Computed values

LaPd₂Ge (space group Pnma), cadmium on the palladium site, substitution level 1/16 / DFT-PBEsol / substitution energy 1.4 eV
perovskite LaZrNO₂, carbon on the nitrogen site, substitution level 1/8 / r²SCAN+D3(BJ) / substitution energy 4.3 eV
Mg₆Rh₂Pt (space group P-3m1), copper on the rhodium site, substitution level 1/8 / DFT (LDA) (remark: doubtful: it includes the strain energy of another functional's geometry) / substitution energy 1.3 eV
ordered Mg₀.₃₇₅Zn₀.₆₂₅S₀.₈₇₅Se₀.₁₂₅ (space group P3m1), cadmium on the zinc site (site 5 of 5), substitution level 1/15 / DFT (r2SCAN) / substitution energy 0.3 eV
Sc₂Se (space group P-3m1), tellurium on the selenium site, substitution level 1/9 / DFT (r2SCAN) / substitution energy 1.5 eV
TiSnS4 (space group I-4), Al substituting for Ti, 1 in 5 / MACE-MPA-0 (machine-learned potential) / substitution energy 1.1 eV
Sc₂Zr₂BiAs (space group I4mm), lead on the bismuth site, substitution level 1/5 / DFT-PBEsol / substitution energy 0.5 eV
RbTlIn2I4 (space group P2/m), Hg substituting for Tl, 1 in 4 / DFT (r2SCAN) / substitution energy 1.6 eV
MgAuZn₂ (space group I4/mmm), aluminum on the zinc site, substitution level 1/16 / hybrid DFT (HSE06) / substitution energy 0.3 eV
Ni₂AgAl₃ (space group P3m1), copper on the nickel site (6-fold site), substitution level 1/8 / optB88-vdW (remark: doubtful: it includes the strain energy of another functional's geometry) / substitution energy 0.7 eV
ordered Ga₀.₆Al₀.₄P₀.₆Sb₀.₄ (space group Cm), arsenic on the phosphorus site (site 2 of 2), substitution level 1/9 / DFT (r2SCAN) / substitution energy 0.1 eV
Ti₄MoRu₃ (space group P4/mmm), hafnium on the titanium site (next to 8 Ru), substitution level 1/16 / PET-OMAD-S (machine-learned potential) / substitution energy 0.2 eV
NbSnS₃Se (space group P3m1), lead on the tin site (next to 6 S), substitution level 1/6 / r²SCAN+rVV10 / substitution energy 1.5 eV
Y₂RhSi₃ (space group P6₃/mmc), calcium on the yttrium site (next to 12 Si), substitution level 1/8 / r²SCAN+D3(BJ)-ATM / substitution energy 1.1 eV
Ca₆Ge₂O (space group P2₁/c), fluorine on the oxygen site, substitution level 1/4 / DFT (LDA) (remark: doubtful: it includes the strain energy of another functional's geometry) / substitution energy 1.1 eV
Ti₄Ga₂AlGe₅ (space group C2), hafnium on the titanium site (12-fold site), substitution level 1/16 / DFT (r2SCAN) / substitution energy -0.2 eV